DFT results

At the r2SCAN level, the (100) surface of rock-salt HfN [Fm-3m] shows an Ead (intact H2O, r2SCAN) of -0.84 eV. At the r2SCAN level, Co2GaGe [Fm-3m] shows a ΔHf of -0.06 eV/atom.